* InGaZnO4 [P2/m, No. 10], vacancy–vacancy complex (V_Ga–V_O), cation-ordered structure, lowest-energy configuration for each charge state: r2SCAN meta-GGA (remark: not checked against measurements) charge-state -1 relaxation volume, Fermi level pinned to the valence band edge 2.3 Å³, relaxation volume in charge state -1 with the Fermi level at the conduction band minimum -0.9 Å³, sensitivity of the defect formation energy to biaxial tensile strain in the (001) plane, charge state -1, electron chemical potential at the VBM -167 meV/%, rate of change of formation energy with axial tensile strain, stress applied along [100] only, charge -1, electron chemical potential at the valence band maximum -39 meV/%
* α-quartz SiO2 [P3221], vanadium (V, which isn't a vacancy) on Si's site, in its lowest form at each charge: HSE06 hybrid DFT (remark: not checked against measurements) lowest of the three principal elastic dipole components, charge +1, Fermi level pinned to the VBM (positive = lattice dilation) -0.1 eV, intermediate principal component of the defect elastic dipole in charge state +1, Fermi energy at the valence-band maximum, positive for a defect that expands the host 1.4 eV, highest elastic dipole principal value for the defect with charge +1, Fermi level at the top of the valence band (expansion positive) 1.6 eV
* Si, Cl interstitial: HSE06 hybrid DFT (remark: a lower state may be missing; this method missed its lab check) upper limit of the stable charge-state range 1 e, lowest stable net charge 0.00 e
* MeCp adsorbed on Ir(111) precovered with 5.6 CO per nm², slab area 1.61 × 10⁻¹⁴ cm² per cell: RPBE//rev-vdW-DF2 (remark: the same calculation in rev-vdW-DF2 missed its lab check on clean surfaces) formation energy ΔE_f with respect to gaseous CH4 and H2 7.22 eV
* glassy In2O3, O atom (of a hydroxyl; neighbours In at 2.20 Å (which has 5 O), In at 2.21 Å (5 O), In at 2.62 Å (6 O); H at 0.995 Å; 1.0 Å from the defect) at interstitial H (charge +1; as a hydroxyl; nearest metals In at 2.6 Å, In at 2.7 Å, In at 2.8 Å, In at 2.9 Å and In at 3.1 Å): LAK on r²SCAN geometries (remark: such values missed their lab check; a learned potential made the glass) ¹⁷O QCC (C_Q) 4.98 MHz, η_Q 0.86
* bare Mo(110), reaction [C4H4N]* + MoO2Cl2 → Cl* + [C4H4N]MoO2Cl* at a full inhibitor layer of pyrrole (bound by pyrrole → C4H4N* + ½ H2; 4.6 per nm²), 1.54 nm² cell, gas at 10 Pa: transition-state theory on optB88-vdW//r²SCAN+rVV10 (remark: not checked against measurements; from a constrained structure, not a true saddle; the adsorbed precursor is ionized, so this holds only at about one per cell; with estimated vibrations) log10 k_fwd (k_fwd in s⁻¹, adsorbed reactant) at 400 °C 4.5
* CH2OH* dissociation into CH2* + OH* on ScSi(010) with a mixed Sc/Si termination (c < a < b): RPBE//rev-vdW-DF2 (remark: not checked against measurements; the program warned about an electronic state) ΔE_rxn (species adsorbed separately) -1.14 eV
* β-Si3N4 [P63/m], Hf on Si's site, neutral, 1e20 defects/cm³: r²SCAN + T-matrix and Boltzmann transport (remark: this method missed its lab check; this method makes the pure crystal's conductivity far too high) average mass-only phonon-defect scattering rate at 2 THz 6.0 ns⁻¹, average mass-only phonon-defect scattering rate at 3 THz 79 ns⁻¹, average mass-only phonon-defect scattering rate at 4 THz 350 ns⁻¹, average mass-only phonon-defect scattering rate at 6 THz 150 ns⁻¹, average mass-only phonon-defect scattering rate at 8 THz 84 ns⁻¹, average mass-only phonon-defect scattering rate at 12 THz 71 ns⁻¹
* CH3 adsorbed on Si-terminated tetragonal MoSi2(112): rev-vdW-DF2 (remark: this method missed its lab check on binding energies) harmonic Gibbs free energy of adsorption at 10 Pa and 200 °C -1.60 eV, harmonic Gibbs free energy of adsorption at 10 Pa and 300 °C -1.36 eV, harmonic Gibbs free energy of adsorption at 10 Pa and 400 °C -1.13 eV
* clean (0001) surface of ruthenium, reaction Ru(EtCp)2 → C14H17Ru* + H* (by C-H scission; Ru(EtCp)2 = bis(ethylcyclopentadienyl)ruthenium) at a full inhibitor layer of chlorotrimethylsilane (bound by SiMe3Cl → SiC3H8Cl* + ½ H2; 1.9 per nm²), 1.57 nm² of surface per supercell: r²SCAN+rVV10 (remark: not checked against measurements; an unconfirmed saddle; other bonds change too; the inhibitors move aside, over an unknown barrier) E_TS relative to the separated reactants -1.83 eV, shift of the transition-state energy by the inhibitor, inhibited less uninhibited surface, each at its best site 0.46 eV
* OH-terminated amorphous Ta2O5 (4.7 OH nm⁻²), reaction HfCp(NMe2)3 → Hf(C5H5)(NMe2)2* + NMe2* (HfCp(NMe2)3 = (cyclopentadienyl)tris(dimethylamido)hafnium), 1.27 nm² supercell, gas pressure 10 Pa: transition-state theory on r²SCAN+rVV10 (remark: this method missed its lab check on sticking probabilities; one patch of a glass that a learned potential made; the slab has a lower form; with estimated vibrations) log10 A (s⁻¹), reaction from the adsorbed state, 250 °C 13.1, log10 k_fwd (k_fwd in s⁻¹, adsorbed reactant) at 250 °C 9.3
* In-Ga-O in the amorphous phase (In:Ga at. ratio 1:1), O atom (neighbours Ga at 1.95 Å (which has 5 O), In at 2.11 Å (6 O), In at 2.16 Å (6 O)), pristine structure from quench run 4, 1 eV line broadening, absolute energy scale set by the measured peak of ZnO: r²SCAN with half a core hole (remark: such values missed their lab check; a learned potential made the glass) oxygen K-edge XAS onset (0.25 Mb cross-section threshold) 531.46 eV, normalized first moment of the O K-edge XAS spectrum over 528–548 eV 538.53 eV, oxygen K-edge absorption peak energy (1st of 2 peaks) 533.8 eV, energy of the 2nd of 2 maxima in the oxygen K-edge X-ray absorption spectrum 539.2 eV